a cubic Ti3WC4(100) slab (Pm-3m, No. 221) was studied in r²SCAN, where its surface formation energy equals 1.61 J m-2.

Within r²SCAN+rVV10, trigonal CsTa(PO4)2 (P-3, No. 147) is found to have a crystal density of 4.32 g/cm³, a decomposition energy ΔEd (compound minus competing phases) of -23 meV per atom and a cohesive energy (E_coh) of 5.97 eV atom⁻¹.

Within r²SCAN, tetragonal tungsten bronze Ba3Nb5O15 is found to have a G of 99 GPa and an E-modulus of 249 GPa.

HfNTe (C2/c) was studied in HSEsol, where its ΔEf equals -1.29 eV atom⁻¹.

cubic Ba5B3N6 (Im-3m, No. 229) was studied in r²SCAN+rVV10, where its ΔEf equals -1.16 eV atom⁻¹.

cubic LaRhGe3 (Pm-3n, No. 223) was studied in r²SCAN, where its ΔEf equals -0.69 eV atom⁻¹.

Within r²SCAN, a cubic Sr2Al3O6(310) slab (I-43m, No. 217) (remark: may be polar) is found to have a surface formation energy of 1.17 J m-2.

trigonal PdCu2Be3 (P-3m1, No. 164) was studied in r²SCAN+rVV10, where its net magnetic moment μ equals 0.00 Bohr magnetons per atom.

Within r²SCAN, tetragonal MnAlSi (P4/nmm, No. 129) is found to have a crystal density of 4.37 g/cm³, a decomposition energy ΔEd (compound minus competing phases) of 40 meV per atom, a cohesive energy (E_coh) of 4.11 eV atom⁻¹ and a DOS at EF of 0.30 per eV per atom.

Ba2Sc2O5 (P2/c) was studied in a learned potential, on a structure that the potential relaxed and DFT didn't, where its equilibrium volume V0 from ML force field relaxation only (no DFT relaxation) equals 15.89 Å³ per atom, its formation energy from a machine-learning potential on its own relaxed structure without DFT relaxation equals -3.484 eV atom⁻¹ and its ML-potential decomposition energy (negative if stable, structure relaxed by the potential and not by DFT) equals 64 meV per atom.

Within r²SCAN, against HSE06's band edges, the hydrogen interstitial (H_i) in monoclinic Ga2BAs3 (Cc, No. 9) is found to have a donor ionisation energy (EC − ED) of 1.09 eV, a trap depth of the deepest defect level, relative to the nearest band edge of 0.49 eV, an acceptor energy level EA measured from the top of the valence band of 0.49 eV and an E_f(H_i⁺, EF = E_VBM) of 1.67 eV.

orthorhombic Ba4CaLaFe6O16 (Pmmm, No. 47) was studied in r²SCAN+U, where its cell volume per atom equals 13.1 Å³ per atom.

Within r²SCAN+U, orthorhombic MnTi2O6 (Fddd, No. 70) is found to have a calculated bandgap of 1.91 eV.

cubic GaAl3O6 (Ia-3, No. 206) (ion: Cu, by: interstitial, directions: 1) was studied in HSE06 (on a learned potential's structures, which DFT didn't relax again where its forces were small, with any size correction from that potential's own relaxations, and in HSE06's lattice), where its lowest barrier to long-range interstitial Cu migration with the HSE06 hybrid functional equals 1.54 eV.

Ir6O (P-3m1) was studied in r²SCAN, where its crystal density equals 20.01 g/cm³, its decomposition energy ΔEd (compound minus competing phases) equals 371 meV per atom, its cohesive energy (E_coh) equals 6.34 eV atom⁻¹ and its DOS at EF equals 0.78 per eV per atom.

monoclinic CaNdAlTiO6 (Pc, No. 7) was studied in r²SCAN, where its G equals 114 GPa and its E-modulus equals 286 GPa.